Ba2LaGaSe5 (P-1, #2) by r²SCAN+rVV10 (remark: without LO-TO splitting) => ω_max(Γ) 272 cm^-1
LiAgBaF6 (P312, #149) by r²SCAN => hull distance 50 meV/atom, cohesive energy Ec 3.93 eV atom⁻¹, crystallographic density Dx 4.30 g/cm³
CuBe2GaTe4 (I-42m, #121), at T = 600 K by r²SCAN+rVV10 => lattice thermal conductivity 9.3 W m⁻¹ K⁻¹, isotopically pure κph 9.5 W m⁻¹ K⁻¹, lattice contribution to the thermal conductivity with 100 nm grains 5.0 W m⁻¹ K⁻¹, phonon thermal diffusivity Dph 5.7 mm²/s, ρc_v 1.64 MJ/(m³ K), heat-capacity-weighted anharmonic phonon linewidth as a percentage of frequency 2.0
CoAsO4 (I41md, #109), at T = 300 K by r²SCAN+U => median mean free path of heat carriers 73 nm, median phonon group velocity (heat-carrying modes) 5.0 km s⁻¹, median lifetime of heat-carrying phonons 14 ps
YMgScS4 (Imma, #74), hole-type charge carriers by HSE06 with spin–orbit coupling => maximum PF/τ at 300 K with a Seebeck coefficient of at least 100 μV/K in magnitude 11 ×10¹⁰ W/(m K² s)
Ca2PdO4 (Pbam, #55) by r²SCAN => V/N 12.4 Å^3/atom
Mg3ZnO4 (Cm, #8) by r²SCAN => max. EO coefficient rij 3.38 pm/V, largest product of the cubed refractive index and the Pockels coefficient 18.7 pm/V, maximum electro-optic figure of merit n³r/ε (ε along the field) 2.60 pm/V
tetragonal Ruddlesden-Popper Sr3Hf2O7, hole-type charge carriers by HSE06 with spin–orbit coupling => thermopower at 600 K for a doping level of 1e+18 cm⁻³ 743 μV/K, thermopower at 600 K for a doping level of 1e+19 cm⁻³ 545 μV/K, thermopower at 600 K for a doping level of 1e+20 cm⁻³ 350 μV/K, thermopower at 600 K for a doping level of 1e+21 cm⁻³ 180 μV/K
SrZr4(PO4)6 (R-3, #148) by r²SCAN => position of the strongest Raman peak 1036 cm^-1, percentage of the total Raman spectral area in the strongest line 12, scattering efficiency of the strongest Raman line 39 ×10⁻⁹ per cm per sr, total Raman scattering efficiency S 340 ×10⁻⁹ per cm per sr, mean optical dielectric constant 2.87
Bi4GeS7 (Cm, #8) by HSE06 with spin–orbit coupling => Seebeck coefficient at zero doping and T = 300 K -471 μV/K, Seebeck coefficient at zero doping and T = 600 K -256 μV/K, Seebeck coefficient at zero doping and T = 900 K -193 μV/K
SbSiSe3 (R-3) by HSE06 with spin–orbit coupling => Seebeck coefficient S (undoped, DOS scattering, 600 K) -704 μV/K, Seebeck coefficient S (undoped, DOS scattering, 900 K) -447 μV/K
Rb2PdF6 (Fm-3m) by r²SCAN => average on-site force constant of Rb 33 N/m, average on-site force constant of Pd 820 N/m, average on-site force constant of F 137 N/m